r²SCAN gives AcSnH (Cmcm) a real permittivity ε′ at 633 nm of 8.6 and an imaginary part of the dielectric function at 633 nm of 15.
r²SCAN predicts that AuZn5Ga2 (Cm) has a gallium 4p occupation number per atom of 3.0 and a band center ε_4p − EF of occupied Ga states of -3.77 eV.
In the lab, Co2SiO4 (olivine, Pnma) shows an ordered moment of 3.37 μB (single crystal, for Co, 2.5 K, Co2 site (x,1/4,z), total moment, single-crystal neutron diffraction). HSE gives spinel Co2SiO4 a maximum absolute local magnetic moment on Co (atomic-sphere integration) of 2.64 Bohr magnetons and a maximum absolute local magnetic moment on O (atomic-sphere integration) of 0.11 Bohr magnetons.
r²SCAN+rVV10 shifted to the HSE06 gap predicts that CoAu2(CN)8·8H2O (P-1) has a refractive index at 589 nm in a direction 12° from the a axis of 1.50, a refractive index for 589 nm light polarised at an angle of 11° to the b-axis of 1.66 and a refractive index (589 nm, 27° from c) of 1.72.
r²SCAN+U+rVV10 shifted to the HSE06 gap gives C2H18MnN2O12S2 (P-1) a refractive index for 589 nm light polarised at an angle of 17° to the b-axis of 1.55, a refractive index at 589 nm in a direction 43° from the a axis of 1.56 and a refractive index (589 nm, 28° from c) of 1.57.
r²SCAN+U gives PuO(OH) (P2_1/m) a net magnetic moment μ of 0.00 μB per atom.
r²SCAN predicts that orthorhombic NiGe (Pnma) has an electronic density of states at the Fermi level N(EF) of 0.28 per eV per atom.
r²SCAN gives SrTi(AsO4)2 (C2/m) a bulk-to-shear modulus ratio of 1.43, a vl of 5.46 km s⁻¹, a transverse acoustic velocity of 3.28 km s⁻¹, an average elastic wave velocity vm of 3.63 km s⁻¹, a Debye temperature (ΘD) of 450 K and an amorphous limit of the lattice thermal conductivity of 1.2 W m⁻¹ K⁻¹.
r²SCAN predicts that Sc2MnPt3Si4 (P-4m2) has a magnitude of the Mn spin magnetic moment with spin-orbit coupling of 3.36 Bohr magnetons.
r²SCAN predicts that LaPd2Au2Zn (Cmmm) has a mean atoms-in-molecules (AIM) charge on La of 1.71 e, a mean atoms-in-molecules (AIM) charge on Pd of -0.41 e, a mean atoms-in-molecules (AIM) charge on Au of -0.65 e and a mean atoms-in-molecules (AIM) charge on Zn of 0.41 e.
r²SCAN gives Zr6BP2 (P-62m) a Zr 4d partial density of states at the Fermi level per eV per Zr atom of 0.29, a B 2p partial density of states at the Fermi level per eV per B atom of 0.037 and a P 3p partial density of states at the Fermi level per eV per P atom of 0.030.
r²SCAN+rVV10 gives Y8SnSb5 (I-4) a Sn local moment of -0.07 Bohr magnetons.
r²SCAN predicts that Mn2Si (P-62m) has a Mn 3d partial density of states at the Fermi level per eV per Mn atom of 0.40 and a Si 3p partial density of states at the Fermi level per eV per Si atom of 0.14.
r²SCAN+rVV10 gives LiDyTe2 (P-3m1) an E_form of -1.53 eV per atom.
GW (G0W0 from r²SCAN) predicts that LaBN2 (P-1) has a Z(VBM) of 0.77 and a Z_CBM of 0.80.
r²SCAN+U predicts that Na2MnOsO6 (I4/m) has an ε2^inter(3 eV) of 9.1 and an ε2^inter(5 eV) of 2.0.